formula & space group & theory & remark & result \\
\hline
YHBr$_2$ & P6$_3$/mmc & PBEsol+U+SOC & - & direction-averaged hole mass m$_h$ (harmonic mean) 1.059 m0 \\
ScAl$_5$N$_6$ & P3m1 & TPSS & - & direction-averaged hole mass m$_h$ (harmonic mean) 1.400 m0 \\
LuGa$_2$AlO$_6$ & R$\bar{3}$ & DFT (LDA) & - & direction-averaged hole mass m$_h$ (harmonic mean) 2.109 m0 \\
Ca$_2$ScTaO$_6$ & I4/m & WC & doubtful & direction-averaged hole mass m$_h$ (harmonic mean) 0.788 m0 \\
InAlB$_2$P$_4$ & Pmm2 & DFT (PBEsol) & doubtful & direction-averaged hole mass m$_h$ (harmonic mean) 0.390 m0 \\
Au3VSe4 & P-43m & WC & - & direction-averaged hole mass m$_h$ (harmonic mean) 0.384 m0; Voigt–Reuss–Hill shear modulus 14.66 GPa; Young's modulus (Voigt–Reuss–Hill average) 38.48 GPa; elastic modulus C$_{11}$ 60.07 GPa; elastic modulus C$_{12}$ 21.29 GPa \\
Ag$_6$As$_2$O$_6$SeS & R3 & r2SCAN+D3(BJ) & - & direction-averaged hole mass m$_h$ (harmonic mean) 0.775 m0 \\
LiTlO$_2$ & P3m1 & DFT (PBEsol) & - & direction-averaged hole mass m$_h$ (harmonic mean) 0.982 m0; Voigt–Reuss–Hill shear modulus 28.08 GPa; Young's modulus (Voigt–Reuss–Hill average) 76.27 GPa; elastic modulus C$_{11}$ 156.6 GPa; elastic modulus C$_{12}$ 84.80 GPa \\
ScY4N5 & I4/m & DFT (r2SCAN) & - & direction-averaged hole mass m$_h$ (harmonic mean) 0.385 m0 \\
Sr2LaTaO6 & R-3 & hybrid DFT (HSE06) & doubtful & direction-averaged hole mass m$_h$ (harmonic mean) 2.744 m0 \\
rock-salt KCl & Fm$\bar{3}$m & GLLB-SC & - & direction-averaged hole mass m$_h$ (harmonic mean) 2.000 m0 \\
NaIF$_2$ & P6$_3$/mmc & TM & - & direction-averaged hole mass m$_h$ (harmonic mean) 0.831 m0 \\
CaPdO$_3$ & C2/m & LMBJ & doubtful & direction-averaged hole mass m$_h$ (harmonic mean) 3.164 m0 \\
SrCaS$_2$ & R$\bar{3}$m & DFT (LDA) & - & direction-averaged hole mass m$_h$ (harmonic mean) 0.470 m0 \\
BeMg$_3$Se$_2$Te$_2$ & Pmm2 & DFT (r2SCAN) & doubtful & direction-averaged hole mass m$_h$ (harmonic mean) 0.509 m0 \\
Cs$_2$SnBr$_2$Cl$_2$I$_2$ & Fmmm & DFT (PBEsol) & doubtful & direction-averaged hole mass m$_h$ (harmonic mean) 0.862 m0 \\
Sr$_2$AgAuAsPO$_8$ & Amm2 & WC & - & direction-averaged hole mass m$_h$ (harmonic mean) 1.554 m0; mixing energy relative to Sr$_2$Ag$_2$AsPO$_8$ and Sr$_2$Au$_2$AsPO$_8$ in the Amm2 structure 3.099 meV per atom \\
GdGaO3 & R3c & hybrid DFT (HSE06) & - & direction-averaged hole mass m$_h$ (harmonic mean) 1.789 m0; Voigt–Reuss–Hill shear modulus 79.41 GPa; Young's modulus (Voigt–Reuss–Hill average) 202.4 GPa; highest Γ-point phonon frequency of the simulation cell 718.9 cm^-1; max. atomic spin moment m$_s$ 6.935 μ_B; Voigt-Reuss-Hill Poisson ratio ν$_{VRH}$ 0.274 \\
KLuRuH$_6$ & F$\bar{4}$3m & DFT (LDA) & doubtful & direction-averaged hole mass m$_h$ (harmonic mean) 7.167 m0 \\
LuSbO$_4$ & P2/c & AM05 & - & direction-averaged hole mass m$_h$ (harmonic mean) 2.425 m0 \\
CsAcSeS & P2/m & DFT (PBEsol) & doubtful & direction-averaged hole mass m$_h$ (harmonic mean) 0.615 m0 \\
Ca$_6$Se$_4$S & C2 & DFT (r2SCAN) & doubtful & direction-averaged hole mass m$_h$ (harmonic mean) 2.160 m0 \\
InBi5S2Se2Te5 & Cm & rVV10 & - & direction-averaged hole mass m$_h$ (harmonic mean) 0.202 m0; mixing energy relative to Bi$_6$S$_2$Se$_2$Te$_5$ and In$_6$S$_2$Se$_2$Te$_5$ in the C2/m structure 4.312 meV per atom \\
BeZn$_4$S$_4$Se & R3m & r2SCAN+D4 & - & direction-averaged hole mass m$_h$ (harmonic mean) 0.451 m0 \\